Computed values

Calculations on copper vanadium oxide (Cu7V6O19) (P-1) with r2SCAN+U yield a formation energy per atom of -1.8 eV per atom.